Simulation summary

HSE predicts that Cs₃WO₃F₃ (space group R3) has a calculated energy gap of 6.19 eV.

HSE predicts that CsNa₂SbS₄ (space group I-42m) has a calculated energy gap of 3.58 eV.